Simulation summary

Crystal  Symmetry  System  Theory  Remark  N(E) within ~0.2 eV of E_F [states/eV per atom]
Ir7 Rh2(0001) slab  No. 162  d_slab = 13.2 Å  BEEF-vdW  -  1.244
Au6Ag2Zn3  C2/m  (100) surface, 9.2 Å film  DFT (PBEsol)  doubtful  0.352
Ir2 La4 Rh1(001) slab  No. 12  d_slab = 12.6 Å  vdW-DF2  -  0.616
Ag  -  (311) film, about 10 Å thick, with Pd for the outermost Ag  r2SCAN meta-GGA  -  0.350